{"formula": "O1 Zn1", "case": "Cu_Zn–N_O center, charge -1, spin 1/2, about C3v symmetry, nucleus: Zn with 4 O at 1.95 to 1.98 Å, 3.25 Å from the atom with the most spin, mean of 3 alike", "xc": "r2SCAN on HSE06 geometries", "remark": "the isotropic part lacks core polarization", "a_iso(⁶⁷Zn) [MHz]": 2.06, "axial component (A∥ − A_iso)/2 of the ⁶⁷Zn hyperfine tensor [MHz]": 0.45}